Simulation summary

Within r²SCAN, the Si-S pair (Si on Cu's site and S on Cu's site) in Cu [Fm-3m] (108-site supercell, 4.46 Å apart, on lattice sites 4.37 Å apart, sharing 2 host neighbours) is found to have a shortest sulfur-copper distance of 2.48 Å and a displacement of S from the ideal lattice site of 0.09 Å.